Within r2SCAN+rVV10, orthorhombic Pd33Se4 in Cmmm is found to have a formation enthalpy of -0.04 eV atom⁻¹.